First-principles data

Task: estimate the PBEsol result for La5SbBi4 (I4/m, #87).
Answer: D(E) averaged from about 0.2 eV below to about 0.2 eV above EF 0.148 states/eV per atom